Within DFT (PBEsol), tellurium-site bromine (BrTe) (next to 3 Bi) in a sheet of ScGeBiTe4 (1-in-16 replacement) (remark: doubtful: the moment doesn't fit the electron count, so bands are partly filled on this k-mesh) is found to have a total spin moment per cell of 0.839 μ_B and a maximum local spin moment of 0.078 μ_B.